r2SCAN run on trigonal Ti3Pt2NiSi3 in P3m1, [11-20] axis strained uniaxially by +1% (remark: doubtful) finished: conduction-band effective mass = 2.01 m_0
SG4 run on PbHg2ZnTe4 in I-4 finished: conduction-band effective mass = 0.21 m_0